Computed values

1. ordered Al<sub>0.5</sub>Ga<sub>0.5</sub>As in #115, cell parameters taken from AlGaP<sub>2</sub>: DFT-PBE ε(0) 12.0
2. tetragonal MgF<sub>2</sub>, (001) biaxial strain, ε<sub>∥</sub> = -3.6%, ε<sub>⊥</sub> = 0: DFT-PBEsol ε(0) 5.3; vs observed: unstrained MgF2 (P42/mnm): static permittivity 5.5
3. Al<sub>3</sub>PAs<sub>2</sub> in #156: DFT-PBE ε(0) 11.2
4. ordered AlP<sub>0.75</sub>As<sub>0.25</sub> in #38: DFT-PBE ε(0) 10.7
5. ordered Sn<sub>0.5</sub>Si<sub>0.5</sub>O<sub>2</sub> in #65, under uniaxial strain of +1.6% in the [100] direction: DFT-PBEsol ε(0) 12.6
6. ordered Ga<sub>0.5</sub>Al<sub>0.5</sub>P in #8: DFT-PBEsol ε(0) 11.6
7. Li<sub>2</sub>PdO<sub>2</sub> in #71, (100)-plane biaxial strain: +2%: DFT-PBE ε(0) 12.2
8. wurtzite AlN, +2.4% [0001]/[1-100] shear strain: DFT-PBE ε(0) 8.7; vs observed: unstrained AlN (P63mc): static permittivity 8.8 (at 10 GHz)
9. chalcopyrite ZnSiAs<sub>2</sub>: DFT-PBEsol (remark: doubtful) ε(0) 14.5
10. Pb2F3Cl in R3m: DFT-PBEsol ε(0) 21.6
11. CaF<sub>2</sub> in #225: DFT-PBEsol ε(0) 7.8; vs observed: static permittivity 6.7 (fluorite, 293 K)
12. GaAl<sub>2</sub>As<sub>3</sub> in #44: DFT-PBEsol ε(0) 12.8
13. ordered AlSb<sub>0.25</sub>As<sub>0.75</sub> in #215: PBEsol+D3(BJ) (remark: doubtful) ε(0) 12.2
14. ordered Ge<sub>0.5</sub>Si<sub>2.5</sub>N<sub>4</sub> in #166, (0001)-plane biaxial strain: -1.5%: DFT-PBEsol ε(0) 12.8
15. In3AlP4 in P-4m2: DFT-PBEsol (remark: doubtful) ε(0) 13.3
16. BaCuSF in #129, cell parameters taken from BaCuSeF: DFT (LDA) ε(0) 17.0